Calculated properties

Formula, Space group, Theory, Result
Ti6PdGe2, P-62m, r2SCAN, elastic constant (C11) 235 GPa; elastic constant (C12) 96.1 GPa; elastic constant (C13) 101 GPa; elastic constant (C33) 163 GPa; elastic constant (C44) 85.1 GPa
HfSc4N5, "Immm, orthorhombic", r2SCAN, elastic constant (C11) 467 GPa; elastic constant (C12) 110 GPa; elastic constant (C13) 99.5 GPa; elastic constant (C22) 472 GPa; elastic constant (C23) 111 GPa; elastic constant (C33) 458 GPa
HgCdS2, Pna21, r²SCAN+rVV10, elastic constant (C11) 82.6 GPa; elastic constant (C12) 55.0 GPa; elastic constant (C13) 47.8 GPa; elastic constant (C22) 82.0 GPa; elastic constant (C23) 47.7 GPa; elastic constant (C33) 93.9 GPa
double perovskite IrCuLa2O6, "P-1, triclinic", r2SCAN, elastic constant (C24) -0.7 GPa; elastic constant (C25) 4.3 GPa; elastic constant (C26) 4.2 GPa; elastic constant (C34) 0.8 GPa; elastic constant (C35) 8.2 GPa; elastic constant (C36) 7.4 GPa
SnGa3Sc4, "Imm2, orthorhombic", r2SCAN, elastic constant (C11) 129 GPa; elastic constant (C12) 59.2 GPa; elastic constant (C13) 43.0 GPa; elastic constant (C22) 137 GPa; elastic constant (C23) 42.5 GPa; elastic constant (C33) 177 GPa
Pr2Mo2C3, P21/c, r2SCAN, elastic constant (C11) 255 GPa; elastic constant (C12) 121 GPa; elastic constant (C13) 102 GPa; elastic constant (C22) 238 GPa; elastic constant (C23) 107 GPa; elastic constant (C33) 229 GPa
Ba3GaS4Cl, Pnma, r²SCAN+rVV10, elastic constant (C11) 68.9 GPa; elastic constant (C12) 30.1 GPa; elastic constant (C13) 29.3 GPa; elastic constant (C22) 91.6 GPa; elastic constant (C23) 35.1 GPa; elastic constant (C33) 66.3 GPa
ZrInCuTe3, "P21/m, monoclinic", r²SCAN+rVV10, elastic constant (C46) -4.4 GPa
Pt4Co, "I4/m, tetragonal", r2SCAN, elastic constant (C11) 355 GPa; elastic constant (C12) 180 GPa; elastic constant (C13) 198 GPa; elastic constant (C33) 320 GPa; elastic constant (C44) 115 GPa; elastic constant (C66) 88.5 GPa
Pd4MgSb, "Cmmm, orthorhombic", r2SCAN, elastic constant (C11) 215 GPa; elastic constant (C12) 131 GPa; elastic constant (C13) 73.2 GPa; elastic constant (C22) 170 GPa; elastic constant (C23) 128 GPa; elastic constant (C33) 211 GPa
MgBa4Si2N6, "Fddd, orthorhombic", r2SCAN, elastic constant (C11) 218 GPa; elastic constant (C12) 31.2 GPa; elastic constant (C13) 30.4 GPa; elastic constant (C22) 119 GPa; elastic constant (C23) 60.3 GPa; elastic constant (C33) 158 GPa
MoVO2, "Pc, monoclinic", r²SCAN+U, elastic constant (C44) 76.5 GPa; elastic constant (C55) 64.6 GPa; elastic constant (C66) 50.2 GPa; elastic constant (C15) 61.6 GPa; elastic constant (C25) 2.7 GPa; elastic constant (C35) -5.7 GPa
Rh5Gd8C12, "C2/m, monoclinic", r2SCAN, elastic constant (C46) 9.8 GPa
Al2V, "I41/amd, tetragonal", r2SCAN, elastic constant (C11) 231 GPa; elastic constant (C12) 93.8 GPa; elastic constant (C13) 85.4 GPa; elastic constant (C33) 226 GPa; elastic constant (C44) 98.5 GPa; elastic constant (C66) 122 GPa
Y6P2Te3S, "C2/m, monoclinic", r²SCAN+rVV10, elastic constant (C11) 179 GPa; elastic constant (C12) 24.4 GPa; elastic constant (C13) 35.4 GPa; elastic constant (C22) 145 GPa; elastic constant (C23) 67.6 GPa; elastic constant (C33) 135 GPa
ZrGa2Ba3O8, "P-3m1, trigonal", r2SCAN, elastic constant (C11) 189 GPa; elastic constant (C12) 62.4 GPa; elastic constant (C13) 52.5 GPa; elastic constant (C33) 235 GPa; elastic constant (C44) 37.6 GPa; elastic constant (C14) -6.5 GPa
ZrNbMn4, C2/m, r2SCAN, elastic constant (C44) 88.7 GPa; elastic constant (C55) 83.6 GPa; elastic constant (C66) 93.6 GPa; elastic constant (C15) -2.1 GPa; elastic constant (C25) 1.9 GPa; elastic constant (C35) 5.8 GPa
La2Ru5Ga9, I4/mmm, r2SCAN, elastic constant (C11) 224 GPa; elastic constant (C12) 108 GPa; elastic constant (C13) 92.3 GPa; elastic constant (C33) 228 GPa; elastic constant (C44) 89.1 GPa; elastic constant (C66) 95.8 GPa
SnAgTe2, "R-3m, rhombohedral", r²SCAN+rVV10, elastic constant (C11) 96.3 GPa; elastic constant (C12) 38.3 GPa; elastic constant (C13) 45.5 GPa; elastic constant (C33) 85.2 GPa; elastic constant (C44) 33.6 GPa; elastic constant (C14) 9.9 GPa
VGaF6, "R-3, rhombohedral", r²SCAN+U, elastic constant (C15) -3.9 GPa
moganite-type aluminum phosphate, -, r2SCAN, elastic constant (C44) 10.7 GPa; elastic constant (C55) 32.7 GPa; elastic constant (C66) 26.6 GPa; elastic constant (C15) -5.3 GPa; elastic constant (C25) 5.1 GPa; elastic constant (C35) 2.5 GPa
Y6Si2BiTe3, C2/m, r²SCAN+rVV10, elastic constant (C11) 140 GPa; elastic constant (C12) 22.8 GPa; elastic constant (C13) 28.4 GPa; elastic constant (C22) 121 GPa; elastic constant (C23) 55.2 GPa; elastic constant (C33) 113 GPa
MoAs2O7, "P21/c, monoclinic", r²SCAN+U+rVV10, elastic constant (C44) 22.7 GPa; elastic constant (C55) 24.2 GPa; elastic constant (C66) 16.1 GPa; elastic constant (C15) -1.0 GPa; elastic constant (C25) -0.3 GPa; elastic constant (C35) 18.3 GPa
C24H26Cd2N4O10, "P-1, triclinic", r²SCAN+rVV10, elastic constant (C45) 1.1 GPa; elastic constant (C46) -5.2 GPa; elastic constant (C56) -0.5 GPa
ZnNiLa2Ge4, "Amm2, orthorhombic", r2SCAN, elastic constant (C11) 136 GPa; elastic constant (C12) 54.5 GPa; elastic constant (C13) 72.5 GPa; elastic constant (C22) 133 GPa; elastic constant (C23) 59.5 GPa; elastic constant (C33) 161 GPa
Al4GaCuSe8, "P-42m, tetragonal", r2SCAN, elastic constant (C11) 70.3 GPa; elastic constant (C12) 41.4 GPa; elastic constant (C13) 30.8 GPa; elastic constant (C33) 65.1 GPa; elastic constant (C44) 32.5 GPa; elastic constant (C66) 46.1 GPa
PtMgCa, "Pnma, orthorhombic", r2SCAN, elastic constant (C44) 41.3 GPa; elastic constant (C55) 26.5 GPa; elastic constant (C66) 33.7 GPa
CoFe(PO4)2, P21/m, r²SCAN+U, elastic constant (C46) -2.9 GPa
IrCo5, "P-62m, hexagonal", r2SCAN, elastic constant (C11) 379 GPa; elastic constant (C12) 214 GPa; elastic constant (C13) 143 GPa; elastic constant (C33) 446 GPa; elastic constant (C44) 99.5 GPa
AuRhLaCa, "Amm2, orthorhombic", r2SCAN, elastic constant (C11) 104 GPa; elastic constant (C12) 59.6 GPa; elastic constant (C13) 55.9 GPa; elastic constant (C22) 99.0 GPa; elastic constant (C23) 39.0 GPa; elastic constant (C33) 99.1 GPa
AgC3N2H6S, P-1, r²SCAN+rVV10, elastic constant (C44) 7.4 GPa; elastic constant (C55) 14.5 GPa; elastic constant (C66) 7.0 GPa; elastic constant (C14) -0.6 GPa; elastic constant (C15) -8.6 GPa; elastic constant (C16) -4.4 GPa
C16H12, P21/c, r²SCAN+rVV10, elastic constant (C46) -1.5 GPa